DFT results

formula; system; theory; result
third transition state in the aqueous cleavage of the Si-O bond of SiF3-OSiH3 (a cluster model of SiO2) by F⁻; "3 further explicit waters, etchant at 1 mol/L, associative path; at this point: 3 H transfers"; B3LYP-D4/C-PCM; "Si-O distance (bond to the leaving group) 1.813 Å; magnitude of the imaginary frequency 527 cm-1"
first intermediate in the aqueous cleavage of the Si-O bond of Si(C2H5)(OH)2-OSiH3 (a cluster model of a low-k film or a silane's monolayer) by HF; "3 further explicit waters, etchant at 1 mol/L, associative path; at this point: adduct"; B3LYP-D4/C-PCM; "Si-O distance (bond to the leaving group) 1.812 Å; Si-F distance (new bond) 1.777 Å; angle between the new bond and the bond to the leaving group 172 degrees"
intermediate for Si-O bond breaking in wet etching of SiO₂ by aqueous OH⁻ (cluster model Si(OH)₃-OSiH₃); "1 further explicit water, etchant at 1 mol/L, associative path; at this point: adduct"; B3LYP-D4/C-PCM; Si-O distance (bond to the leaving group) 1.779 Å
the intermediate in the aqueous cleavage of the Si-O bond of Si(OH)-O at a bridgehead of the cage Si(OSiH2O)3SiH (a cluster model of SiO2) by OH⁻; "3 further explicit waters, etchant at 1 mol/L, associative path; at this point: adduct"; B3LYP-D4/C-PCM; Si-O distance (bond to the leaving group) 1.684 Å
intermediate 1 in the scission of the Si-O bond of SiO₂ (cluster model Si(OSiH₃)₂F-OSiH₃) by H₂SO₄ in an aqueous medium; "3 further explicit waters, etchant at 1 mol/L, its parts already together, associative path; at this point: adduct"; B3LYP-D4/C-PCM; Si-O distance (bond to the leaving group) 1.656 Å
second intermediate in the aqueous cleavage of the Si-O bond of Si(OH)F2-OSi(OH)3 (a cluster model of SiO2) by acid hydrolysis with H3O⁺; "3 further explicit waters, etchant at 1 mol/L, associative path; at this point: adduct"; B3LYP-D4/C-PCM; Si-O distance (bond to the leaving group) 1.842 Å
second transition state in the aqueous cleavage of the Si-O bond of Si(NHSiH3)(OSiH3)(OH)-OSiH3 (a cluster model of silicon oxynitride) by OH⁻; "3 further explicit waters, etchant at 1 mol/L, associative path; at this point: Si-O breaks"; B3LYP-D4/C-PCM; "Si-O distance (bond to the leaving group) 2.347 Å; magnitude of the imaginary frequency 140 cm-1"
first intermediate in the aqueous cleavage of the Si-O bond of SiF3-OSiF3 (a cluster model of SiO2) by F⁻; "3 further explicit waters, etchant at 1 mol/L, associative path; at this point: adduct"; B3LYP-D4/C-PCM; Si-O distance (bond to the leaving group) 1.671 Å
intermediate in the aqueous cleavage of the Si-O bond of Si(OH)3-OH by HF with H3O⁺; "3 further explicit waters, etchant at 1 mol/L, its parts already together, associative path; at this point: adduct"; B3LYP-D4/C-PCM; "Si-O distance (bond to the leaving group) 1.864 Å; Si-F distance (new bond) 1.701 Å; angle between the new bond and the bond to the leaving group 180 degrees"
the intermediate in the aqueous cleavage of the Si-O bond of Si(OH)3-OSiH3 (a cluster model of SiO2) by H2O2 (keeping its O-O bond); "3 further explicit waters, etchant at 1 mol/L, associative path; at this point: adduct"; B3LYP-D4/C-PCM; Si-O distance (bond to the leaving group) 1.729 Å
intermediate in the aqueous cleavage of the Si-O bond of Si(OH)3-OCH3 (a cluster model of deposited SiO2) by OH⁻; "3 further explicit waters, etchant at 1 mol/L, associative path; at this point: adduct"; B3LYP-D4/C-PCM; Si-O distance (bond to the leaving group) 1.800 Å
second intermediate in the aqueous cleavage of the Si-O bond of Si(OH)3-OB(OH)2 (a cluster model of borosilicate glass) by HF; "3 further explicit waters, etchant at 1 mol/L, associative path; at this point: adduct"; B3LYP-D4/C-PCM; "Si-O distance (bond to the leaving group) 1.931 Å; Si-F distance (new bond) 1.692 Å; angle between the new bond and the bond to the leaving group 180 degrees"
first transition state in the aqueous cleavage of the Si-O bond of Si(OSiH3)2(CH3)-OSiH3 (a cluster model of a low-k organosilicate) by H2SO4; "3 further explicit waters, etchant at 1 mol/L, its parts already together, associative path; at this point: Si-O forms and H transfer"; B3LYP-D4/C-PCM; "Si-O distance (bond to the leaving group) 1.809 Å; magnitude of the imaginary frequency 219 cm-1; Si-O distance (forming bond) 2.203 Å; angle between the forming bond and the bond to the leaving group 173 degrees"
the second transition state in the aqueous cleavage of the Si-O bond of Si(CH2Cl)(OH)2-OSiH3 (a cluster model of a low-k film or a silane's monolayer) by OH⁻; "3 further explicit waters, etchant at 1 mol/L, associative path; at this point: Si-O breaks"; B3LYP-D4/C-PCM; "Si-O distance (bond to the leaving group) 2.340 Å; magnitude of the imaginary frequency 156 cm-1"
the first transition state in the aqueous cleavage of the Si-O bond of Si(OSiH3)2(CH3)-OSiH3 (a cluster model of a low-k organosilicate) by H2O2 (keeping its O-O bond); "3 further explicit waters, etchant at 1 mol/L, associative path; at this point: Si-O forms and 2 H transfers"; B3LYP-D4/C-PCM; "Si-O distance (bond to the leaving group) 1.696 Å; magnitude of the imaginary frequency 515 cm-1; Si-O distance (forming bond) 1.882 Å; angle between the forming bond and the bond to the leaving group 91 degrees"
first saddle point on the reaction path for Si–O bond rupture by H₂SO₄ in water-solvated Si(OSiH₃)(OH)₂-OSiH₃ (cluster model for SiO₂); "3 further explicit waters, etchant at 1 mol/L, its parts already together, associative path; at this point: Si-O forms and 2 H transfers"; B3LYP-D4/C-PCM; "Si-O distance (bond to the leaving group) 1.745 Å; magnitude of the imaginary frequency 585 cm-1; Si-O distance (forming bond) 2.016 Å; angle between the forming bond and the bond to the leaving group 177 degrees"